Computed values

formula; system; method; remark; q(EF = E_VBM), GaN [e]; most stable defect charge when the Fermi energy is at the bottom of the GaN conduction band [e]
V_O–N complex near the SiO₂/GaN(11̄00) interface; 0.7 Å into the amorphous SiO2 from interface 1; TASK; "one site in one model; shallow levels aren't counted; includes a wider rearrangement of the stack"; 0.00; -1
Si on N's site with added H near the interface of Si3N4 on the polar faces of GaN; 3.9 Å into the GaN from interface 1, the Ga face, (0001), of GaN against Si3N4; DFT-HSE06; "one site in one model; shallow levels aren't counted; includes a wider rearrangement of the stack; its depth differs with its charge"; 4; 0.00